Simulation summary

We ran r²SCAN on monoclinic Sc<sub>8</sub>C<sub>2</sub>N<sub>2</sub>Se<sub>3</sub>S (C2/m, no. 12) (under biaxial strain of -1.5% in the (001) plane) and found that its theoretical energy gap is 0.00 eV.

We ran r²SCAN+D3(BJ) on orthorhombic C<sub>6</sub>H<sub>6</sub>O<sub>7</sub> (P2<sub>1</sub>2<sub>1</sub>2<sub>1</sub>, no. 19) (pressure: 2 GPa) and found that its longest O–X distance (X = first-shell neighbor) is 1.423 Å and its volumetric change is -7.457 %.

When Na4Si3Ge (Pmm2) (+0.5% biaxial strain in the (010) plane) is calculated with GGA-PBEsol, the volume is 23.9 Å³ per atom.

We ran PBEsol+DMFT on CsMnRuO6 (P-31m) and found that its highest long-lived on-site d-electron moment in the paramagnetic (PM) phase is 1.616 Bohr magnetons and its largest instantaneous d-shell magnetic moment is 2.310 Bohr magnetons.

We ran LDA on tetragonal Mn<sub>2</sub>IrNi<sub>3</sub>Ga<sub>2</sub> (P-4m2, no. 115) and found that its elastic constant C<sub>13</sub> is 202.6 GPa, its elastic constant C<sub>33</sub> is 270.8 GPa, its elastic constant C<sub>44</sub> is 123.0 GPa, its maximum site-projected spin moment is 3.012 Bohr magnetons, its MCA energy (positive for easy-axis anisotropy) is -0.036 meV/atom and its K<sub>u</sub> is -0.492 MJ/m³.

We ran LDA on tetragonal InAu<sub>2</sub>Sb (P4/mmm, no. 123) (+0.5% strain applied along the [100] axis) and found that its near-Fermi-level density of states (DOS, window half-width ≈ 0.2 eV) is 0.382 states/eV per atom and its Fermi velocity averaged over the Fermi surface is 10.88 10⁵ m/s.

We ran GGA-PBEsol on HgNa2SSe3Sn (Cm) and found that its effective mass of electrons is 0.13 mₑ.

We ran PET-OMAD-S (machine-learned potential) on orthorhombic Ga<sub>2</sub>BPAs<sub>2</sub> (Imm2, no. 44) and found that its bulk modulus B<sub>0</sub> is 86 GPa.

We ran HSE on BaEuCu2Se2F2 (P4mm) (+1% biaxial strain in the (001) plane) and found that its maximum site-projected spin moment is 6.718 Bohr magnetons.

We ran GGA-PBEsol on trigonal CaGe<sub>2</sub>S<sub>3</sub> (P-3m1, no. 164) and found that its direction-averaged hole mass m<sub>h</sub> (harmonic mean) is 0.204 mₑ, its isotropic shear modulus μ (Hill approximation) is 45.47 GPa, its isotropic Young's modulus in the Voigt–Reuss–Hill (VRH) scheme is 111.6 GPa, its elastic constant C<sub>11</sub> is 123.3 GPa and its elastic constant C<sub>12</sub> is 30.80 GPa.

We ran GGA-PBEsol on PbPr2Sc2O7 (I4/mmm) and found that its volume is 13.7 Å³ per atom.

When Y2BiO2 (I4/mmm) (+2.4% uniaxial strain along [100]) is calculated with LDA, the theoretical energy gap is 0.00 eV. Experimentally, unstrained Y2BiO2 (I4/mmm) has a band gap of 0 eV (a metal, no gap).